With r²SCAN, we obtain for C15 GdCo2 a V/N of 15.6 Å^3/atom. Calculations on Y3Ge5 (yttrium germanide) (Fdd2, no. 43) with r²SCAN yield a V/N of 21.5 Å^3/atom.